First-principles data

## IrAu2Zn3 (space group Cmmm)
r²SCAN results
Ir 5d orbital occupancy per atom: 8.5
Ir 5d-band center vs. E$_F$ (occupied states): -2.60 eV
Au 5d orbital occupancy per atom: 9.8
Au 5d-band center vs. E$_F$ (occupied states): -5.27 eV
Zn 3d orbital occupancy per atom: 10
Zn 3d-band center vs. E$_F$ (occupied states): -7.68 eV

## NiMn$_5$S$_8$ (space group F$\bar{4}$3m, #216)
r²SCAN results
Ni 3d orbital occupancy per atom: 8.6
Ni 3d-band center vs. E$_F$ (occupied states): -2.24 eV
Mn 3d orbital occupancy per atom: 5.3
Mn 3d-band center vs. E$_F$ (occupied states): -3.37 eV
S 3p orbital occupancy per atom: 4.8
S 3p-band center vs. E$_F$ (occupied states): -3.77 eV

## La$_3$MnGa$_3$ (space group C2/m, #12)
r²SCAN results
Ga 4s orbital occupancy per atom: 1.2
Ga 4s-band center vs. E$_F$ (occupied states): -5.99 eV
Ga 4p orbital occupancy per atom: 2.3
Ga 4p-band center vs. E$_F$ (occupied states): -1.52 eV

## santite (KB$_5$O$_6$(OH)$_4$·2H$_2$O)
r2SCAN+rVV10 results
K 3p orbital occupancy per atom: 6.0
occupied K 3p band center relative to the valence band maximum: -10.11 eV
H 1s orbital occupancy per atom: 0.4
occupied H 1s band center relative to the valence band maximum: -6.01 eV
B 2p orbital occupancy per atom: 1.1
occupied B 2p band center relative to the valence band maximum: -4.47 eV

## La$_2$CuGa$_3$ (space group Pmm2, #25)
r²SCAN results
Ga 4s orbital occupancy per atom: 1.1
Ga 4s-band center vs. E$_F$ (occupied states): -6.28 eV
Ga 4p orbital occupancy per atom: 2.3
Ga 4p-band center vs. E$_F$ (occupied states): -1.91 eV

## Na$_2$Rh$_2$NpS$_6$ (space group C2/m, #12)
r²SCAN results
Rh 4d orbital occupancy per atom: 7.8
occupied Rh 4d band center relative to the valence band maximum: -2.64 eV
Np 6d orbital occupancy per atom: 2.4
Np 5f orbital occupancy per atom: 4.0
occupied Np 5f band center relative to the valence band maximum: -0.51 eV
S 3p orbital occupancy per atom: 4.5

## Ca2RhIrGe4 (space group Amm2)
r²SCAN results
Ge 4p orbital occupancy per atom: 3.0
Ge 4p-band center vs. E$_F$ (occupied states): -3.31 eV

## V$_3$SiS$_6$ (space group P6$_3$/mcm, #193)
r²SCAN results
Si 3p orbital occupancy per atom: 2.2
V 3d orbital occupancy per atom: 3.9
occupied V 3d band center relative to the valence band maximum: -2.30 eV
S 3p orbital occupancy per atom: 4.5
occupied S 3p band center relative to the valence band maximum: -4.18 eV